Compound, Case, Method, Remark, Result, measured
CuAu(101) on CaTiO3(100) (orthorhombic perovskite structure), -, r2SCAN+rVV10 with HSE06 band edges, -, Schottky barrier to the conduction band 0.57 eV, -
ZrPt3 on an AlAs (110) substrate, -, r2SCAN with HSE06 band edges, this method failed its lab check, Schottky barrier to the conduction band 0.68 eV; Schottky barrier to the valence band 1.31 eV, -
Al on InAs(110), -, r2SCAN with HSE06 band edges, this method failed a lab check: a barrier's change between two contacts on one III–V crystal; this method failed a lab check: a barrier's change between two nitrides or other such compounds on Si or Ge, Schottky barrier to the conduction band -0.49 eV; Schottky barrier to the valence band 0.74 eV, "Al on InAs: Schottky barrier for holes = 0.38 eV ((110) face, 80 K, p-type, atomically clean or etched surface)"
"P impurity on a mixed (Ge,Si) site at the interface between PtSi(110) and Si0.5Ge0.5(111)", 1.25×10¹⁴ cm⁻², r²SCAN, the Fermi level reaches a band edge; a lone dopant may differ; an idealized interface; this method failed its lab check, "Schottky barrier height for electrons, φ_Bn 0.66 eV; hole barrier height -0.07 eV", -
P63/mmc Cd(10-11) on F-43m ZnTe(110), -, r2SCAN+rVV10 with HSE06 band edges, this method failed a lab check: a barrier's change between two metals on one substrate, Schottky barrier to the conduction band 1.22 eV; Schottky barrier to the valence band 0.82 eV, -
C2/m ZnV2O6 (10-1) covered by Pm-3m LuMg (111), -, r2SCAN+rVV10 with HSE06 band edges, this method failed a lab check: a barrier's change between two metals on one substrate, Schottky barrier to the conduction band 0.35 eV; Schottky barrier to the valence band 3.23 eV, -
amorphous La0.7Si0.3O1.65 on monolayer MoS2, -, r2SCAN with hybrid band edges, a learned potential made the glass; this method failed its lab check, conduction-band offset ΔE_c (La0.7Si0.3O1.65 relative to MoS2) 3.73 eV; valence-band offset ΔE_v (barrier for holes) 0.213 eV, -
PdBi2 on 4H-SiC(0001), -, r2SCAN with HSE06 band edges, this method failed its lab check, Schottky barrier to the conduction band 1.42 eV; Schottky barrier to the valence band 1.71 eV, -